{"compound": "first transition structure for scission of the Ga-N bond of Ga(OH)2(H2O)-NHGa(OH)2(H2O), a molecular model of GaN, by the F⁻ ion in water", "system": "3 further explicit waters, etchant at 1 mol/L, a path on which the metal first binds the new group; at this point: Ga-F forms", "method": "B3LYP-D4/C-PCM", "imaginary frequency magnitude [cm-1]": 100}
{"compound": "HfCl3F + HF → HfCl2F2 + HCl TS (protolysis, gas phase)", "system": "singlet path", "method": "ωB97X-D3(BJ)", "imaginary frequency magnitude [cm-1]": 458, "net charge of the first reactant fragment from Hirshfeld population analysis [e]": 0.03}
{"compound": "MoBr4 + N2H4 → Mo(NH2NH)Br3 + HBr TS (protolysis, gas phase)", "system": "triplet path", "method": "ωB97X-D3(BJ)", "imaginary frequency magnitude [cm-1]": 282, "net charge of the first reactant fragment from Hirshfeld population analysis [e]": -0.20, "integrated spin density on the atoms of reactant 1": 1.95}
{"compound": "SiH2I2 + CH3C(O)OH → SiHI2OC(CH3)(O) + H2 TS (protolysis, gas phase)", "system": "singlet path", "method": "ωB97X-D3(BJ)", "imaginary frequency magnitude [cm-1]": 1060, "Si–H distance for the extra bond between the two reactants [angstrom]": 2.23, "Si–H Mayer BO (additional inter-reactant bond)": 0.13, "net charge of the first reactant fragment from Hirshfeld population analysis [e]": -0.16}
{"compound": "transition state of the gas-phase abstraction Rh(EtCp)(CO)2 + O → Rh(cyclo[C(CH2CH2)CHCHCHCH])(CO)2 + OH", "system": "triplet path", "method": "ωB97X-D3(BJ)", "imaginary frequency magnitude [cm-1]": 1761, "Rh–O distance for the extra bond between the two reactants [angstrom]": 2.34, "Rh–O Mayer BO (additional inter-reactant bond)": 0.61, "net charge of the first reactant fragment from Hirshfeld population analysis [e]": 0.38, "integrated spin density on the atoms of reactant 1": 1.12}
{"compound": "the transition state of the gas-phase protolysis Si(CH3)4 + CH3OH → Si(CH3)3(OCH3) + CH4", "system": "singlet path", "method": "ωB97X-D3(BJ)", "imaginary frequency magnitude [cm-1]": 805, "net charge of the first reactant fragment from Hirshfeld population analysis [e]": -0.14}
{"compound": "WBr4F + HF → WBr3F2 + HBr TS (protolysis, gas phase)", "system": "doublet path", "method": "ωB97X-D3(BJ)", "imaginary frequency magnitude [cm-1]": 638, "net charge of the first reactant fragment from Hirshfeld population analysis [e]": 0.07, "integrated spin density on the atoms of reactant 1": 0.96}
{"compound": "the transition state of the gas-phase silylation Sc(N(CH3)2)3 + SiH4 → Sc(N(CH3)2)2(SiH3) + HN(CH3)2", "system": "singlet path", "method": "ωB97X-D3(BJ)", "imaginary frequency magnitude [cm-1]": 1275, "Sc–H distance for the extra bond between the two reactants [angstrom]": 2.00, "Sc–H Mayer BO (additional inter-reactant bond)": 0.20, "net charge of the first reactant fragment from Hirshfeld population analysis [e]": 0.04}
{"compound": "transition state of the gas-phase oxidative addition Ru(cymene) + HF → RuH(cymene)F", "system": "triplet path; cymene: p-cymene", "method": "ωB97X-D3(BJ)", "imaginary frequency magnitude [cm-1]": 1050, "net charge of the first reactant fragment from Hirshfeld population analysis [e]": 0.25, "integrated spin density on the atoms of reactant 1": 1.84}
{"compound": "first-order saddle point on the gas-phase ligand-exchange pathway from In(CH3)3 + SiCl(CH3)3 to In(CH3)2Cl + Si(CH3)4", "system": "singlet path", "method": "ωB97X-D3(BJ)", "imaginary frequency magnitude [cm-1]": 250, "net charge of the first reactant fragment from Hirshfeld population analysis [e]": 0.01}
{"compound": "the transition state of the gas-phase ligand exchange Mo(CH2CHCH2)Cp(CO)2 + TiCl4 → MoCpCl(CO)2 + Ti(CH2CHCH2)Cl3", "system": "singlet path, step 1 of 2", "method": "ωB97X-D3(BJ)", "imaginary frequency magnitude [cm-1]": 161, "net charge of the first reactant fragment from Hirshfeld population analysis [e]": 0.38}
{"compound": "TaF3I2 + HI → TaF2I3 + HF TS (protolysis, gas phase)", "system": "singlet path", "method": "ωB97X-D3(BJ)", "imaginary frequency magnitude [cm-1]": 816, "net charge of the first reactant fragment from Hirshfeld population analysis [e]": -0.09}
{"compound": "the transition state of the gas-phase abstraction SiH(CH3)3 + NH2 → Si(CH3)3 + NH3", "system": "doublet path", "method": "ωB97X-D3(BJ)", "imaginary frequency magnitude [cm-1]": 962, "Si–N distance for the extra bond between the two reactants [angstrom]": 3.07, "Si–N Mayer BO (additional inter-reactant bond)": 0.14, "net charge of the first reactant fragment from Hirshfeld population analysis [e]": 0.09, "integrated spin density on the atoms of reactant 1": 0.36}
{"compound": "transition state of the gas-phase abstraction Ru(cymene)(chd) + CH3 → Ru(cyclo[C(C(CH3)2)CHCHC(CH3)CHCH])(chd) + CH4", "system": "doublet path; chd: 1,3-cyclohexadiene, cymene: p-cymene", "method": "ωB97X-D3(BJ)", "imaginary frequency magnitude [cm-1]": 1588, "net charge of the first reactant fragment from Hirshfeld population analysis [e]": 0.02, "integrated spin density on the atoms of reactant 1": 0.46}
{"compound": "transition state of the gas-phase reaction MoCp2 + cyclo[NHSiH2NHSiH2] → MoH(cyclo[NSiH2NHSiH2])Cp2", "system": "triplet path; second reactant: a molecular model of a silazane ring of two Si; surface modeled: silicon nitride", "method": "ωB97X-D3(BJ)", "imaginary frequency magnitude [cm-1]": 1254, "net charge of the first reactant fragment from Hirshfeld population analysis [e]": 0.18, "integrated spin density on the atoms of reactant 1": 1.86}
{"compound": "transition state of the gas-phase ligand exchange Cu(hfac)(vtms) + BH3 → CuH(vtms) + BH2OC(CF3)(CHC(CF3)(O))", "system": "singlet path, step 2 of 2; hfac: hexafluoroacetylacetonate, vtms: vinyltrimethylsilane, SiC5H12", "method": "ωB97X-D3(BJ)", "imaginary frequency magnitude [cm-1]": 32, "Cu–B distance for the extra bond between the two reactants [angstrom]": 2.10, "Cu–B Mayer BO (additional inter-reactant bond)": 0.38, "Cu–H distance for the extra bond between the two reactants [angstrom]": 1.75, "Cu–H Mayer BO (additional inter-reactant bond)": 0.36, "net charge of the first reactant fragment from Hirshfeld population analysis [e]": 0.29}
{"compound": "transition state for the gas-phase addition reaction MoO2Br2 + HCOOH → MoO(HCOO)(OH)Br2", "system": "singlet path", "method": "ωB97X-D3(BJ)", "imaginary frequency magnitude [cm-1]": 53, "net charge of the first reactant fragment from Hirshfeld population analysis [e]": 0.07}
{"compound": "the transition state of the gas-phase protolysis MoCl5 + CH3CH2OH → Mo(CH3CH2O)Cl4 + HCl", "system": "doublet path", "method": "ωB97X-D3(BJ)", "imaginary frequency magnitude [cm-1]": 913, "net charge of the first reactant fragment from Hirshfeld population analysis [e]": -0.08, "integrated spin density on the atoms of reactant 1": 1.00}
{"compound": "the transition state of the gas-phase protolysis Sn(CH3)2F2 + HF → Sn(CH3)F3 + CH4", "system": "singlet path", "method": "ωB97X-D3(BJ)", "imaginary frequency magnitude [cm-1]": 1116, "net charge of the first reactant fragment from Hirshfeld population analysis [e]": 0.14}
{"compound": "the second transition state in the aqueous cleavage of the Ti-N bond of Ti(OH)3-NH2 (a cluster model of the oxidised surface of a nitride of Ti) by HO2⁻ (keeping its O-O bond)", "system": "3 further explicit waters, etchant at 1 mol/L, a path on which the metal first binds the new group; at this point: Ti-N breaks", "method": "B3LYP-D4/C-PCM", "imaginary frequency magnitude [cm-1]": 109}
{"compound": "the transition state of the gas-phase protolysis Ta(NH2)3Cl2 + NH3 → Ta(NH2)4Cl + HCl", "system": "singlet path", "method": "ωB97X-D3(BJ)", "imaginary frequency magnitude [cm-1]": 190, "net charge of the first reactant fragment from Hirshfeld population analysis [e]": -0.03}
{"compound": "transition state of the gas-phase silylation Rh(EtCp)(cod) + SiH4 → Rh(SiH3)(cod) + EtCpH", "system": "singlet path, step 2 of 2; EtCpH: 1-ethylcyclopentadiene, cod: 1,5-cyclooctadiene", "method": "ωB97X-D3(BJ)", "imaginary frequency magnitude [cm-1]": 812, "Rh–H distance for the extra bond between the two reactants [angstrom]": 1.55, "Rh–H Mayer BO (additional inter-reactant bond)": 0.62, "net charge of the first reactant fragment from Hirshfeld population analysis [e]": 0.14}
{"compound": "OAT transition state for RuH2(PF3)3 + N2O giving RuH2(O)(PF3)3 + N2 in the gas phase", "system": "singlet path", "method": "ωB97X-D3(BJ)", "imaginary frequency magnitude [cm-1]": 739, "net charge of the first reactant fragment from Hirshfeld population analysis [e]": 0.02}
{"compound": "transition state of the gas-phase reaction CoCp(CO)2 + Si(OH)(OSiH3)3 → Co(OH)(CO)2 + Si(OSiH3)3(cyclo[CHCHCHCHCH])", "system": "singlet path; second reactant: a molecular model of a lone silanol; surface modeled: silica", "method": "ωB97X-D3(BJ)", "remark": "another of the model's groups binds in the highest saddle, which may lie too low", "imaginary frequency magnitude [cm-1]": 105, "Co–Si distance for the extra bond between the two reactants [angstrom]": 2.53, "Co–Si Mayer BO (additional inter-reactant bond)": 0.17, "C–Si distance for the extra bond between the two reactants [angstrom]": 2.55, "C–Si Mayer BO (additional inter-reactant bond)": 0.16, "net charge of the first reactant fragment from Hirshfeld population analysis [e]": 0.18}